Simulation summary

At the r2SCAN level, Y5Mn2C7 in Cmmm shows a bulk elastic modulus of 107 GPa.
According to r2SCAN, Nb2InB in #194 has a bulk elastic modulus of 153 GPa.
At the r2SCAN+rVV10 level, ordered Ba0.5Sr0.5AuBi in #164 shows a bulk elastic modulus of 48 GPa.
At the r2SCAN level, YNiIr2B2 in #65 shows a bulk elastic modulus of 238 GPa.
At the r2SCAN+U level, Ni2PdF6 in #162 shows a bulk elastic modulus of 105 GPa.
According to r2SCAN, KBiF6 in #206 has a bulk elastic modulus of 18 GPa.
At the r2SCAN level, CaScAgIn in #216 shows a bulk elastic modulus of 58 GPa.
At the r2SCAN level, SrPd4P2 in #136 shows a bulk elastic modulus of 123 GPa.
At the r2SCAN+U level, MnBO3 in P-1 shows a bulk elastic modulus of 164 GPa.
At the r2SCAN level, La4MnOSe6 in #186 shows a bulk elastic modulus of 67 GPa.
At the r2SCAN level, Mg4Ag5Sn in P4/mmm shows a bulk elastic modulus of 72 GPa.
According to r2SCAN+rVV10, Co(C10H8N2)(C2O4) in C2 has a bulk elastic modulus of 26 GPa.
According to r2SCAN, HfRh5Al4 in P4/mmm has a bulk elastic modulus of 210 GPa.
At the r2SCAN level, ThRu3Si2 in #191 shows a bulk elastic modulus of 207 GPa.
At the r2SCAN level, Sr2Au3Ga4Si2 in #65 shows a bulk elastic modulus of 77 GPa.
At the r2SCAN level, B2 RhGa in Pm-3m shows a bulk elastic modulus of 211 GPa.
According to r2SCAN, CaLa9Sn2 in #123 has a bulk elastic modulus of 31 GPa.
According to r2SCAN, FePd5Cu4 in #123 has a bulk elastic modulus of 175 GPa.
At the r2SCAN+rVV10 level, PuH2Cl in #166 shows a bulk elastic modulus of 38 GPa.
At the r2SCAN level, Zr3PN in #63 shows a bulk elastic modulus of 179 GPa.
At the r2SCAN+U level, Mn2O3Br in #62 shows a bulk elastic modulus of 95 GPa.
According to r2SCAN, Pd2Cu2Au5 in P-1 has a bulk elastic modulus of 161 GPa.
At the r2SCAN+rVV10 level, Ba2NiZn in R3m shows a bulk elastic modulus of 18 GPa.
According to r2SCAN, Nb5Cu4Ge4 in #87 has a bulk elastic modulus of 181 GPa.